Simulation summary

ωB97M-V//PBE0-D3(BJ) run on the gas-phase reaction SnMe3(nBu) → SnHMe3 + C4H8, C4H8: 1-butene (remark: not checked against measurements) finished: ΔH‡_298K for a single step = 313.3 kJ mol⁻¹, activation Gibbs energy ΔG‡ at 298 K and 1 bar for a single step = 315 kJ mol⁻¹, activation Gibbs energy ΔG‡ at 500 K and 1 bar for a single step = 314 kJ mol⁻¹, activation Gibbs energy ΔG‡ at 700 K and 1 bar for a single step = 314 kJ mol⁻¹